Calculations on Sr on Mg's site in MgO (Fm-3m) (neutral, 1e20 defects/cm³) with PBEsol (partly with r²SCAN force constants) + T-matrix and Boltzmann transport (remark: the same calculation in r2SCAN missed its lab check) yield a relative lowering of the 300 K lattice thermal conductivity of 28 % and an extra thermal resistivity at room temperature of 7.0 m K/kW.
With rev-vdW-DF2, we obtain for oxygen interstitial in the subsurface region of Al3Ti(110) (Al-terminated) (1.4 O atoms/nm², most stable site up to 2.15 Å deep) a lowest of the three O normal-mode frequencies in a rigid host of 251 1/cm, an O vibrational frequency (second highest of three modes, frozen lattice) of 376 1/cm and a ν_max(O) (highest of 3 modes, fixed host) of 466 1/cm.
With rev-vdW-DF2, we obtain for ClF3 adsorbed on TiN(111), with a full layer of O in the places of the next N, and H on one O in three (coverage 1.08 per nm², reacted: split into Cl (on Ti), 2 × F (on Ti) and HF (with H from the surface, unbound), 3 Cl-F bonds opened) (remark: not checked against measurements; an idealized termination) a reactive adsorption energy relative to the gas-phase molecule (negative = exothermic) of -9.45 eV.
Calculations on a Zn atom (bonded to 4 O; 2.16 Å from the defect) at an O vacancy (charge +2; the missing O was bonded to 2 In and 2 Zn; nearest metals In at 2.0 Å, Zn at 2.2 Å, Zn at 2.3 Å, Ga at 3.4 Å and Ga at 3.8 Å) in low-density non-crystalline InGaZnO4 (mass density 5.24 g/cm³) with r²SCAN (remark: such values missed their lab check; a learned potential made the glass; includes a lasting rearrangement of the glass) yield a QCC C_Q for Zn-67 of 38.6 MHz and an EFG asymmetry parameter η of 0.67.